* monoclinic PbNbP2O8 (#12): r2SCAN E_f -2.3 eV per atom
* beta-tellurium trioxide: r2SCAN+D3(BJ) static dielectric constant 13
* MoPt2-type WPt2: PBEsol+SOC N(E) within ~0.2 eV of EF 0.558 states/eV per atom
* Mg2CdPt3Zn2 (Immm): PBEsol lowest optical phonon frequency at Γ (imaginary shown as negative) 72.77 cm⁻¹